Simulation summary

Compound  Symmetry  System  Functional  Remark  Result
alpha-alumina  -  La_Al–Y_Al center, charge +2, spin 1, about C1 symmetry, nucleus: O with 4 Al at 1.86 to 1.99 Å, 2.55 Å from the atom with the most spin  PBEsol on HSE06 geometries  -  Fermi contact hyperfine coupling a_iso of ¹⁷O -1.60 MHz; axial component of the ¹⁷O hyperfine tensor, (A∥ − A_iso)/2 -4.22 MHz; ¹⁷O quadrupole coupling constant 1.68 MHz; spin density integrated over the atom's Voronoi cell 0.051 electrons
baddeleyite-type hafnium oxide  -  N_O–S_O center, charge 0, spin 1/2, on the O site with 4 Hf at a mean 2.20 Å and the O site with 3 Hf at a mean 2.08 Å, about C1 symmetry, nucleus: O with 3 Hf at 2.02 to 2.23 Å, 4.86 Å from the atom with the most spin  PBEsol on HSE06 geometries  this charge is never the stable one  Fermi contact hyperfine coupling a_iso of ¹⁷O -5.08 MHz; axial component of the ¹⁷O hyperfine tensor, (A∥ − A_iso)/2 -5.52 MHz; ¹⁷O quadrupole coupling constant 0.55 MHz; spin density integrated over the atom's Voronoi cell 0.036 electrons
beta-Ga2O3  C2/m  Li on Ga's site next to N on O's site, charge 0, spin 1/2, on the O site with 3 Ga at a mean 1.91 Å and the Ga site with 6 O at a mean 2.00 Å, about C1 symmetry, nucleus: O with 1 N at 1.36 Å and 1 Ga at 1.96 Å, 1.36 Å from the atom with the most spin  DD-PBE0 on HSE06 geometries  -  Fermi contact hyperfine coupling a_iso of ¹⁷O -27.6 MHz; axial component of the ¹⁷O hyperfine tensor, (A∥ − A_iso)/2 -40.9 MHz; ¹⁷O quadrupole coupling constant -11.3 MHz; spin density integrated over the atom's Voronoi cell 0.220 electrons
HfZrO₄ (HZO)  Pc, #7  F_O–Ta_Hf center, polar orthorhombic phase, Hf and Zr in alternate (001) planes, charge -1, spin 1/2, on the O site with 2 Hf and 2 Zr at a mean 2.19 Å, about C1 symmetry, nucleus: O with 1 Ta at 2.09 Å, 2 Zr at 2.09 to 2.10 Å and 1 Hf at 2.48 Å, 2.09 Å from the atom with the most spin  DD-PBE0 on HSE06 geometries  this charge is never the stable one  Fermi contact hyperfine coupling a_iso of ¹⁷O -1.28 MHz; axial component of the ¹⁷O hyperfine tensor, (A∥ − A_iso)/2 -5.65 MHz; ¹⁷O quadrupole coupling constant -1.89 MHz; spin density integrated over the atom's Voronoi cell 0.058 electrons
monoclinic zirconia  -  Cl_O–Ta_Zr center, charge -1, spin 1/2, on the O site with 3 Zr at a mean 2.09 Å, about C1 symmetry, nucleus: O with 3 Zr at 2.08 to 2.27 Å and 1 Ta at 2.16 Å, 2.16 Å from the atom with the most spin  r2SCAN on HSE06 geometries  this charge is never the stable one; in a test radical the isotropic part was over 25% off the all-electron value  Fermi contact hyperfine coupling a_iso of ¹⁷O -3.06 MHz; axial component of the ¹⁷O hyperfine tensor, (A∥ − A_iso)/2 -3.77 MHz
zinc-blende gallium phosphide  -  O_P–Hᵢ center, charge +1, spin 1/2, about Cs symmetry, nucleus: O with 1 H at 0.99 Å and 2 Ga at 2.03 to 2.04 Å, part of the defect, 3.17 Å from the atom with the most spin  HSE06  this charge is never the stable one  Fermi contact hyperfine coupling a_iso of ¹⁷O -120 MHz; axial component of the ¹⁷O hyperfine tensor, (A∥ − A_iso)/2 -11.3 MHz; ¹⁷O quadrupole coupling constant 5.85 MHz; η 0.49; spin density integrated over the atom's Voronoi cell 0.071 electrons; integrated s spin density inside the atomic PAW sphere 0.013 electrons
hafnon (hafnium silicate)  -  point defect Mn_Hf, charge 0, spin 3/2, about C2v symmetry, nucleus: O with 1 Si at 1.64 Å, 1 Mn at 1.91 Å and 1 Hf at 2.19 Å, 1.91 Å from the atom with the most spin, mean of 2 alike  HSE06  -  Fermi contact hyperfine coupling a_iso of ¹⁷O 2.23 MHz; axial component of the ¹⁷O hyperfine tensor, (A∥ − A_iso)/2 5.83 MHz; ¹⁷O quadrupole coupling constant 5.82 MHz; η 0.89; spin density integrated over the atom's Voronoi cell -0.075 electrons; integrated s spin density inside the atomic PAW sphere -0.002 electrons
quartz (silica)  P3₂21, #154  N_O–Naᵢ center, charge -1, spin 1/2, about C1 symmetry, nucleus: O with 2 Si at 1.60 to 1.66 Å, 1.66 Å from the atom with the most spin  r2SCAN on HSE06 geometries  this charge is never the stable one; in a test radical the isotropic part was over 25% off the all-electron value  Fermi contact hyperfine coupling a_iso of ¹⁷O -32.8 MHz; axial component of the ¹⁷O hyperfine tensor, (A∥ − A_iso)/2 -4.16 MHz